Computed values

KNaO2Pt [P21/m]
functional: DFT-r2SCAN
net moment: 0.00 μB per atom

Sc3Zr4Tc16Al [P3m1]
functional: DFT-PBEsol
energy of formation: -0.28 eV per atom

NbPtGe [Pnma]
functional: anisotropic Eliashberg theory in r2SCAN
superconducting temperature by anisotropic Eliashberg theory in r2SCAN: 6.7 K

Ca2HfTaO6 [P21/c]
functional: DFT-r2SCAN
density: 7.14 g/cm³
energy above competing phases: 85 meV/atom
cohesive energy: 6.89 eV/atom
states at Fermi level: 0.14 per eV per atom

ZnB2Se4 [I-4]
functional: r2SCAN+rVV10
net moment: 0.00 μB per atom

O3Tl4 [P21/m]
functional: DFT-r2SCAN
density: 10.04 g/cm³
energy above competing phases: -21 meV/atom
cohesive energy: 3.14 eV/atom

Na4OPt2 [I4/mmm]
functional: DFT-r2SCAN
density: 7.47 g/cm³
energy above competing phases: 132 meV/atom
cohesive energy: 3.28 eV/atom
states at Fermi level: 0.25 per eV per atom

B4CaRe4 [P42/n]
functional: DFT-PBEsol
volume: 12.6 Å³ per atom

O12TaTm6 [R-3]
functional: DFT-r2SCAN
remark: 4f moments left out
net moment: 0.05 μB per atom

Hf2Nb2In [P4/nmm]
functional: DFT-PBEsol
volume: 19.8 Å³ per atom

Be3Se4Zn [P-4m2], carriers: holes
functional: a thermal average over PBEsol's bands (fitted to HSE06's, with spin-orbit coupling)
holes' conductivity mass on HSE06's bands: 0.625 mₑ

tin disulfide (SnS2) [Fd-3m]
functional: HSE06 with spin-orbit coupling
calculated band gap: 2.02 eV
expt.: SnS2 (P-3m1): band gap = 2.1 eV (n-type)

lithium calcium phosphate (LiCaPO4) [P31c], (2-1-12) surface
functional: DFT-PBEsol
surface energy: 0.86 J/m²

Ca4YScN4 [P3m1]
functional: DFT-r2SCAN
net moment: 0.00 μB per atom

BaBeSi [P63/mmc]
functional: DFT-r2SCAN
bulk modulus: 50 GPa

GeScTe3 [R-3]
functional: DFT-r2SCAN
energy of formation: -0.78 eV per atom